Within rVV10, rhombohedral Sb2S2Se [R-3m] (-0.75% biaxial strain in the (0001) plane) is found to have a volume of 26.0 Å³ per atom.
monoclinic chlorine monofluoride [P21/c] (at 3 GPa) was studied in r2SCAN+D3(BJ), where its volume equals 15.8 Å³ per atom.